When an O atom (bonded to 2 In, 1 Ga and 1 Zn at 1.95 to 2.29 Å) in low-density amorphous structure of InGaZnO4 at 4.75 grams per cubic centimetre (melt-quench model no. 4, without defects) is calculated with r2SCAN meta-GGA (remark: such values missed their lab check; a learned potential made the glass), the ¹⁷O C_Q is 3.15 MHz and the η (EFG) is 0.24.